DFT results

- AlCl3/RuAl(110), clean surface, undissociated, 1.00 molecules/nm²: vdW-DF2 (remark: at best metastable, as a reacted form is lower in r2SCAN+rVV10) shortest bond from adsorbate Al to surface Ru 2.72 Å
- Al(CH3) on the (10-15) surface of ruthenium: rev-vdW-DF2 shortest bond from adsorbate Al to surface Ru 2.63 Å, Al-C bond length within the adsorbate 1.98 Å, C-H bond length within the adsorbate 1.10 Å